compound  space group  system  functional  remark  result
CuIrAl  No. 47  -  GGA-PBEsol  -  density of electronic states g(E) within roughly 0.4 eV on either side of the Fermi level 0.355 states/eV per atom
Li<sub>6</sub>CdCl<sub>8</sub>  No. 225  -  PBEsol+D3(BJ)  -  Poisson's ratio (Voigt–Reuss–Hill average) 0.220; v<sub>L</sub> (polycrystal) 4.941 km s⁻¹; isotropic aggregate V<sub>S</sub> 2.960 km s⁻¹; Debye temperature from elastic wave velocities 377.8 K
Cd2Al3GaSe8  C2  -  r²SCAN  -  electron effective mass m* 0.20 m_e
ordered W<sub>0.5</sub>Mo<sub>0.5</sub>Se<sub>2</sub>  No. 164  neutral antisite Se on the W sublattice (Se<sub>W</sub>), 36-atom host supercell  PBE+D3(BJ)  -  average outward breathing displacement of the defect's nearest neighbours 0.127 Å; max. displacement of host atoms 0.179 Å
Sn<sub>2</sub>Si<sub>3</sub>C<sub>2</sub>Ge<sub>3</sub>  No. 160  -  PET-MAD-S 1.6 (machine-learned potential)  without LO-TO splitting  highest optical phonon frequency at Γ 735 cm-1
ordered Al<sub>0.5</sub>Ga<sub>0.5</sub>As  No. 8  -  GGA-PBEsol  -  hole conductivity effective mass (directional harmonic mean) 0.142 m_e
lanthanum yttriate (LaYO<sub>3</sub>)  No. 156  (11-20) face, thickness t = 5.7 Å  HSE06@PBE  -  ionization energy 5.01 eV
1T-PtSe2  P-3m1  sheet, 3 layers  PBE+D3(BJ)  -  E<sub>vac</sub> − E<sub>F</sub> 4.72 eV
BPC<sub>2</sub>  -  film, in (110) orientation,, approximately 11 Å in thickness, {112}-oriented in the parent tetragonal frame, indium in place of the outermost boron  HSE06@PBE  -  computed energy gap 0.70 eV
Cd<sub>2</sub>ZnS<sub>2</sub>Se(010) slab  No. 44  thickness t = 6.1 Å  PBEsol+D3(BJ)  doubtful: it includes the strain energy of another functional's geometry  γ<sub>surf</sub> 0.79 J/m²
BiSbTe<sub>3</sub>  -  free-standing 2D crystal  HSE  -  computed width of the largest electronic gap close to E<sub>F</sub> 1.169 eV; computed highest occupied to lowest unoccupied eigenvalue gap 1.169 eV
ordered In<sub>0.5</sub>Ga<sub>0.5</sub>N(010) slab  No. 8  thickness t = 10.1 Å  PET-OMAD-S (machine-learned potential)  -  γ<sub>surf</sub> 1.55 J/m²